First-principles data

## Al4 Ta1 Ti1 (Amm2), V_Al[0] center (site 2 of 4), periodic cell with 36 atoms
PBE results
DOS near EF (about ±0.4 eV): 0.453 states/eV per atom

## Cu1 Fe1(110) slab (P4/mmm), thickness t = 3.5 Å
LDA (VWN) results
DOS near EF (about ±0.2 eV): 1.077 states/eV per atom
spin polarization around the Fermi energy: -72.16 %
maximum local spin moment: 2.632 Bohr magnetons